First-principles data

- W2CuMgO8 (#3): PET-OMat-S (machine-learned potential) (remark: without LO-TO splitting) top zone-centre optical mode 836 1/cm